Simulation summary

Within the study of a defect (r²SCAN, against HSE06's band edges), interstitial Ni in Ga7AlO12 [P-1] is found to have a defect's formation energy in mid-gap, under the growth that favours it of 2.28 eV and an interstitial's formation energy in mid-gap, from its element of 2.28 eV.

Within the study of a defect (r²SCAN, against HSE06's band edges), a chromium atom occupying a gallium lattice site (CrGa) in ZnGaAlO₄ [Imma] is found to have a defect's formation energy in mid-gap, under the growth that favours it of -0.08 eV.